{"formula": "hexagonal Mg2IrGa", "sg": "P6_3/mmc", "xc": "r2SCAN meta-GGA", "principal EFG component V_zz at the Ir site [×10²¹ V/m²]": -3.56, "electric field gradient asymmetry η at the iridium nucleus": 0.00}
{"formula": "monoclinic ZrO2", "sg": "P21/c", "case": "Ca on Zr's site next to N on O's site", "xc": "HSE06 hybrid DFT", "remark": "Ca_Zr–N_O(+5) may not be converged; the host may rearrange around Ca_Zr(0)", "binding energy of the complex for Ca_Zr (q = 0) + N_O (q = +5) -> (Ca_Zr-N_O) (q = +5) (energy released on pairing) [eV]": 1.13}
{"formula": "tetragonal ordered Hf0.5Zr0.5Fe", "sg": "P4/mmm", "xc": "r2SCAN meta-GGA", "bandwidth of the spin-wave dispersion [meV]": 388, "max. magnon speed [km s⁻¹]": 74}
{"formula": "tetragonal BaTiO3(100)/BaMoO4(001)", "xc": "r²SCAN+rVV10 with HSE06 band edges", "valence band offset E_v(BaTiO3) − E_v(BaMoO4) [eV]": 1.24, "conduction band offset E_c(BaTiO3) − E_c(BaMoO4) [eV]": -1.00}
{"formula": "AlN", "sg": "R3m", "xc": "r2SCAN meta-GGA", "polaronic hole mass [m_e]": 4.0}
{"formula": "orthorhombic HfTi4Al", "sg": "Cmmm", "xc": "r2SCAN meta-GGA", "number of electrons outside the atoms per formula unit": 0.24}
{"formula": "tetragonal Hf5IrZn4", "sg": "P4/mmm", "xc": "r2SCAN meta-GGA", "principal EFG component V_zz at the Ir site [×10²¹ V/m²]": -19.0, "electric field gradient asymmetry η at the iridium nucleus": 0.00, "size of the Ir NMR quadrupolar coupling C_Q [MHz]": 374, "highest nuclear quadrupole resonance frequency of iridium [MHz]": 187}
{"formula": "Ba3Nb2O2(PO4)4", "sg": "P-1", "case": "F on O's site, site 2i at 0.23 0.57 0.6", "xc": "r²SCAN with HSE06 band edges", "remark": "further charges may be stable", "transition level ε(0/+1) measured down from the CBM [eV]": 1.20}
{"formula": "beta-MgSO4", "case": "substitutional vanadium impurity at the Mg site", "xc": "r²SCAN with HSE06 band edges", "transition level ε(-1/0) measured from the VBM [eV]": 7.57, "transition level ε(-1/0) measured down from the CBM [eV]": 0.27}
{"formula": "Cs3K2AuBi2", "sg": "R-3m", "xc": "r²SCAN+rVV10", "principal EFG component V_zz at the Au site [×10²¹ V/m²]": -46.0, "electric field gradient asymmetry η at the gold nucleus": 0.00}
{"formula": "amorphous Al0.7Si0.3O1.65 on InP", "xc": "r2SCAN meta-GGA", "remark": "a learned potential made the glass; this method failed its lab check", "density of the dielectric [g/cm3]": 2.523, "high-frequency dielectric constant of the insulator": 2.377}
{"formula": "cubic AuIr2Te4", "sg": "Fd-3m", "case": "iridium-193 Mössbauer spectra", "xc": "r²SCAN+rVV10", "Ir quadrupole splitting [mm/s]": -1.57, "principal EFG component V_zz at the Ir site [×10²¹ V/m²]": -10.2, "electric field gradient asymmetry η at the iridium nucleus": 0.00}
{"formula": "orthorhombic BaPb2HgF8", "sg": "Pmmm", "xc": "r2SCAN meta-GGA", "principal EFG component V_zz at the Hg site [×10²¹ V/m²]": 8.21, "electric field gradient asymmetry η at the mercury nucleus": 0.31, "size of the Hg NMR quadrupolar coupling C_Q [MHz]": 76.9, "highest nuclear quadrupole resonance frequency of mercury [MHz]": 39.1}
{"formula": "cubic Ba4O3", "sg": "P-43m", "case": "O vacancy (VO)", "xc": "r²SCAN+rVV10 with HSE06 band edges", "remark": "further charges may be stable", "zero-phonon line energy E_ZPL for capture of an electron by the defect with charge 0 [eV]": 0.25, "E_rel (e⁻ capture at q = 0) [eV]": 0.08, "photoluminescence peak energy for radiative recombination of a conduction-band electron with the defect in charge state 0 [eV]": 0.18, "spectral width of the emission at T = 300 K (e⁻ capture, initial q = 0) [eV]": 0.15}
{"formula": "CrRu5Ga4", "sg": "P4/mmm", "xc": "r²SCAN+SOC", "orbital moment of Cr for c-axis magnetisation [μB]": 0.017, "m_orb(Cr) for M ∥ a [μB]": 0.004}
{"formula": "ZrMnPd6", "sg": "P4/mmm", "xc": "r²SCAN+SOC", "magnetocrystalline anisotropy coefficient [MJ/m³]": -0.26, "anisotropy energy E_ani [meV per magnetic atom]": -0.20}
{"formula": "tetragonal Ti5VIr2", "sg": "P-4m2", "xc": "r²SCAN+SOC", "m_orb(V) for M ∥ a [μB]": -0.015}
{"formula": "cubic ordered Sr0.25Ca0.75O", "sg": "Pm-3m", "case": "substitutional Fe impurity at the Ca site (FeCa)", "xc": "r²SCAN with HSE06 band edges", "unpaired electron count at charge +3": 3}
{"formula": "tetragonal NbFe2Pt3", "sg": "P4/mmm", "xc": "r2SCAN meta-GGA", "principal EFG component V_zz at the Nb site [×10²¹ V/m²]": -0.85, "size of the Nb NMR quadrupolar coupling C_Q [MHz]": 6.61, "highest nuclear quadrupole resonance frequency of niobium [MHz]": 1.10}
{"formula": "thoreaulite (SnTa2O6)", "xc": "r2SCAN meta-GGA", "polaronic hole mass [m_e]": 2.9}
{"formula": "Cu2IrO6", "sg": "Pnnm", "case": "193Ir Mössbauer spectrum", "xc": "r2SCAN meta-GGA", "Ir quadrupole splitting [mm/s]": -2.21, "principal EFG component V_zz at the Ir site [×10²¹ V/m²]": -14.3, "electric field gradient asymmetry η at the iridium nucleus": 0.19}
{"formula": "arsenopyrite-type RuSbTe", "case": "substitutional F impurity at the Te site (FTe)", "xc": "HSE06 hybrid DFT", "transition level ε(0/+1) measured from the VBM [eV]": 0.24, "transition level ε(0/+1) measured down from the CBM [eV]": 0.82, "transition level ε(-1/0) measured from the VBM [eV]": 0.29, "transition level ε(-1/0) measured down from the CBM [eV]": 0.77}
{"formula": "orthorhombic NbMnNiIr", "sg": "Pmmm", "case": "iridium-193 Mössbauer spectra", "xc": "r2SCAN meta-GGA", "Ir quadrupole splitting [mm/s]": -1.06, "principal EFG component V_zz at the Ir site [×10²¹ V/m²]": -6.56, "electric field gradient asymmetry η at the iridium nucleus": 0.54}
{"formula": "tetragonal Ca2IrAuN", "sg": "P4/mmm", "case": "iridium-193 Mössbauer spectra", "xc": "r2SCAN meta-GGA", "Ir quadrupole splitting [mm/s]": -8.56, "principal EFG component V_zz at the Ir site [×10²¹ V/m²]": -55.5, "electric field gradient asymmetry η at the iridium nucleus": 0.00}
{"formula": "a-ZrO2 covered by crystalline OsPt, with 7 O/nm² at the interface", "xc": "r2SCAN meta-GGA", "remark": "a learned potential made the glass", "work of adhesion W_ad for rigid separation [J/m2]": 1.903}
{"formula": "Ba7CaIr2O12", "sg": "R32", "xc": "r2SCAN meta-GGA", "computed band gap including spin-orbit coupling [eV]": 0.30}
{"formula": "tetragonal MnCo5", "sg": "P4/mmm", "xc": "r²SCAN+SOC", "magnetocrystalline anisotropy coefficient [MJ/m³]": -1.04, "anisotropy energy E_ani [meV per magnetic atom]": -0.074}
{"formula": "Cs2ZrP2", "sg": "Ibam", "xc": "r²SCAN+rVV10 shifted to the HSE06 gap", "α at 589 nm (direct transitions only) [per μm]": 14}
{"formula": "hexagonal SrHfSi3O9", "sg": "P-6c2", "case": "substitutional Nb impurity at the Hf site (NbHf)", "xc": "r²SCAN with HSE06 band edges", "transition level ε(0/+1) measured from the VBM [eV]": 4.24, "transition level ε(0/+1) measured down from the CBM [eV]": 2.31, "transition level ε(-1/0) measured down from the CBM [eV]": 1.09}
{"formula": "triclinic MoPd8Pt2", "sg": "P-1", "xc": "r2SCAN meta-GGA", "principal EFG component V_zz at the Pt site [×10²¹ V/m²]": 11.6, "electric field gradient asymmetry η at the platinum nucleus": 0.09}
{"formula": "triclinic CsCr4VSe8", "sg": "P-1", "xc": "r2SCAN meta-GGA", "volume per atom [Å³/atom]": 22}
{"formula": "trigonal Ca2H3Br", "sg": "P-3m1", "case": "at a temperature of 300 K", "xc": "r2SCAN meta-GGA", "median phonon mean free path for heat conduction [nm]": 5.7, "median relaxation time of heat-carrying phonons [ps]": 2.7}